Task: estimate the HSE06 (partly with r²SCAN force constants) + T-matrix and Boltzmann transport result for Sn_Te in cubic ZnTe [F-43m] (net charge -2 per defect, number density 1 x 10^20/cm^3, scattering by free charge carriers excluded) (remark: the same calculation in r2SCAN missed its lab check on dopants that give free carriers; the change in the bonds probably reaches beyond the atoms calculated).
Answer: mean phonon-defect scattering rate from the mass change alone (0.5 THz) 0.00045 ns⁻¹, mean phonon-defect scattering rate from the mass change alone (1 THz) 0.011 ns⁻¹, mean phonon-defect scattering rate from the mass change alone (1.5 THz) 0.12 ns⁻¹ and mean phonon-defect scattering rate from the mass change alone (2 THz) 0.18 ns⁻¹